CF3C(O)CC(O)CF(O)O(ads) → CF3C(O)CCO(ads) + OCFO(ads) on Cu(111) | harmonic transition-state theory on optB88-vdW//rev-vdW-DF2 (remark: the same calculation in rev-vdW-DF2 missed its lab check on barriers) | log10 of the forward rate constant in s⁻¹ (200 °C) 8.6 | log10 of the forward rate constant in s⁻¹ (300 °C) 9.5 | log10 of the forward rate constant in s⁻¹ (400 °C) 10.1 | log10 of the backward rate constant in s⁻¹ (300 °C, per site at unit coverages) -4.5
*(CH3)2NNH2 → *CH3N(CH2)NH2 + *H on CH2CHCHCH2*-precovered Mo(110), 1.8 CH2CHCHCH2* nm⁻², in-plane cell area 1.12 nm² | harmonic transition-state theory on r2SCAN+rVV10//rev-vdW-DF2 (remark: the same calculation in rev-vdW-DF2 missed its lab check on clean surfaces' barriers; may be too fast, as any rise to the separated fragments isn't counted) | log10 of the forward rate constant in s⁻¹ (200 °C) 10.1 | log10 of the forward rate constant in s⁻¹ (300 °C) 10.5 | log10 of the forward rate constant in s⁻¹ (400 °C) 10.8
CH3C(CH2)NCH_ads → CH2C(CH2)NCH_ads + H_ads on silicon-terminated CoSi2(111) | harmonic transition-state theory on r2SCAN+rVV10//rev-vdW-DF2 (remark: the same calculation in rev-vdW-DF2 missed its lab check on barriers) | log10 of the forward rate constant in s⁻¹ (200 °C) 1.3 | log10 of the forward rate constant in s⁻¹ (300 °C) 3.1 | log10 of the forward rate constant in s⁻¹ (400 °C) 4.4 | log10 of the backward rate constant in s⁻¹ (300 °C, per site at unit coverages) 3.0
CH3CHCHC(ads) → CH3CCHC(ads) + H(ads) on the Ru(10-15) surface | harmonic transition-state theory on rev-vdW-DF2 (remark: this method missed its lab check on barriers) | log10 of the forward rate constant in s⁻¹ (200 °C) 11.3 | log10 of the forward rate constant in s⁻¹ (300 °C) 11.6 | log10 of the forward rate constant in s⁻¹ (400 °C) 11.8 | log10 of the backward rate constant in s⁻¹ (300 °C, per site at unit coverages) 7.2
*CH3CH2CH2CH3 → *CH3CH2CH2CH2 + *H on C54-TiSi2(111) (Si-terminated) | harmonic transition-state theory on r2SCAN+rVV10//rev-vdW-DF2 (remark: the same calculation in rev-vdW-DF2 missed its lab check on barriers) | log10 of the forward rate constant in s⁻¹ (200 °C) -3.2 | log10 of the forward rate constant in s⁻¹ (300 °C) -0.7 | log10 of the forward rate constant in s⁻¹ (400 °C) 1.1 | log10 of the backward rate constant in s⁻¹ (300 °C, per site at unit coverages) 0.7 | log10 of the reaction probability per collision from the gas (300 °C) -13.1
SiHF(ads) → SiH(ads) + F(ads) on the Rh(211) surface | harmonic transition-state theory on r2SCAN+rVV10//rev-vdW-DF2 (remark: the same calculation in rev-vdW-DF2 missed its lab check on barriers; the slab's lower magnetic state isn't used) | log10 of the forward rate constant in s⁻¹ (200 °C) -1.1 | log10 of the forward rate constant in s⁻¹ (300 °C) 1.4 | log10 of the forward rate constant in s⁻¹ (400 °C) 3.1 | log10 of the backward rate constant in s⁻¹ (300 °C, per site at unit coverages) 3.0
CHNH2_ads → CNH2_ads + H_ads on silicon-terminated NiSi2(111) | harmonic transition-state theory on rev-vdW-DF2 (remark: this method missed its lab check on barriers) | log10 of the forward rate constant in s⁻¹ (200 °C) -1.5 | log10 of the forward rate constant in s⁻¹ (300 °C) 1.0 | log10 of the forward rate constant in s⁻¹ (400 °C) 2.7 | log10 of the backward rate constant in s⁻¹ (300 °C, per site at unit coverages) 6.7
dissociation of adsorbed cyclo[C(CH3)CH2CH2CH2CH] into cyclo[C(CH3)CH2CH2CHCH]* and H* on Ir(111) | harmonic transition-state theory on RPBE//rev-vdW-DF2 (remark: the reactant is unbound in this method, so this means little) | log10 of the forward rate constant in s⁻¹ (200 °C) 8.3 | log10 of the forward rate constant in s⁻¹ (300 °C) 9.2 | log10 of the forward rate constant in s⁻¹ (400 °C) 9.8
elementary step Al(CH2CHCH2)* + * → Al* + CH2CHCH2* on NiAl(110) (Al/Ni termination) | harmonic transition-state theory on optB88-vdW//rev-vdW-DF2 (remark: the same calculation in rev-vdW-DF2 missed its lab check on barriers; the saddle has no imaginary mode on a rigid slab) | log10 of the forward rate constant in s⁻¹ (200 °C) -0.9 | log10 of the forward rate constant in s⁻¹ (300 °C) 1.3 | log10 of the forward rate constant in s⁻¹ (400 °C) 2.8 | log10 of the backward rate constant in s⁻¹ (300 °C, per site at unit coverages) 9.2
reaction Ti(CH3CH(CH2)CH3)F3* → Ti(CH3C(CH2)CH3)F3* + H* on Al-terminated γ-TiAl(110) | harmonic transition-state theory on r2SCAN+rVV10//rev-vdW-DF2 (remark: the same calculation in rev-vdW-DF2 missed its lab check on barriers; the barrier may be too low, as DFT didn't follow the whole path; the slab's lower magnetic state isn't used) | log10 of the forward rate constant in s⁻¹ (200 °C) 8.3 | log10 of the forward rate constant in s⁻¹ (300 °C) 9.2 | log10 of the forward rate constant in s⁻¹ (400 °C) 9.8 | log10 of the backward rate constant in s⁻¹ (300 °C, per site at unit coverages) 9.6
PH3* → PH2* + H* on Co/Si-terminated CoSi(100) | harmonic transition-state theory on r2SCAN+rVV10//rev-vdW-DF2 (remark: the same calculation in rev-vdW-DF2 missed its lab check on barriers; the saddle is mainly another motion than the bond's breaking; the slab's lower magnetic state isn't used) | log10 of the forward rate constant in s⁻¹ (200 °C) 3.5 | log10 of the forward rate constant in s⁻¹ (300 °C) 5.1 | log10 of the forward rate constant in s⁻¹ (400 °C) 6.2 | log10 of the backward rate constant in s⁻¹ (300 °C, per site at unit coverages) 6.5 | log10 of the reaction probability per collision from the gas (300 °C) 0.0
cleavage of fluorine from surface-bound SiHF3, with SiHF2 and F both staying adsorbed, on tetragonal WSi2(112) terminated by silicon | harmonic transition-state theory on rev-vdW-DF2 (remark: this method missed its lab check on barriers) | log10 of the forward rate constant in s⁻¹ (200 °C) 3.5 | log10 of the forward rate constant in s⁻¹ (300 °C) 4.9 | log10 of the forward rate constant in s⁻¹ (400 °C) 5.9 | log10 of the backward rate constant in s⁻¹ (300 °C, per site at unit coverages) -2.3 | log10 of the reaction probability per collision from the gas (300 °C) -8.5
C2H4_ads → CH2CH_ads + H_ads on aluminum-terminated RuAl(100) | harmonic transition-state theory on RPBE//rev-vdW-DF2 | log10 of the forward rate constant in s⁻¹ (200 °C) 0.0 | log10 of the forward rate constant in s⁻¹ (300 °C) 2.2 | log10 of the forward rate constant in s⁻¹ (400 °C) 3.8 | log10 of the backward rate constant in s⁻¹ (300 °C, per site at unit coverages) 4.4 | log10 of the reaction probability per collision from the gas (300 °C) -10.2
Ta(NH2)(HI)* → Ta(NH2)* + HI* on TaN(10-11) (ε phase, N-term.) | harmonic transition-state theory on RPBE//rev-vdW-DF2 | log10 of the forward rate constant in s⁻¹ (200 °C) 11.1 | log10 of the forward rate constant in s⁻¹ (300 °C) 11.6 | log10 of the forward rate constant in s⁻¹ (400 °C) 11.9 | log10 of the backward rate constant in s⁻¹ (300 °C, per site at unit coverages) 10.9
reaction HMe-amd* → Me-amd* + H* on Al/Sc-terminated Al3Sc(111), HMe-amd: N,N'-dimethylacetamidine, Me-amd: N,N'-dimethylacetamidinate | harmonic transition-state theory on RPBE//rev-vdW-DF2 | log10 of the forward rate constant in s⁻¹ (200 °C) 10.8 | log10 of the forward rate constant in s⁻¹ (300 °C) 11.5 | log10 of the forward rate constant in s⁻¹ (400 °C) 11.9 | log10 of the backward rate constant in s⁻¹ (300 °C, per site at unit coverages) 6.5 | log10 of the reaction probability per collision from the gas (300 °C) -6.5
fragmentation of adsorbed CH2NH2 into CH2 and NH2 adspecies on Al-terminated Al3Ta(110) | harmonic transition-state theory on optB88-vdW//rev-vdW-DF2 (remark: the same calculation in rev-vdW-DF2 missed its lab check on barriers) | log10 of the forward rate constant in s⁻¹ (200 °C) -0.6 | log10 of the forward rate constant in s⁻¹ (300 °C) 2.0 | log10 of the forward rate constant in s⁻¹ (400 °C) 3.8 | log10 of the backward rate constant in s⁻¹ (300 °C, per site at unit coverages) -5.4